Ga₃PAs₂ [P3m1], uniaxial strain ∥ [0001]: +0.5% by MS2 => theoretical Eg 1.17 eV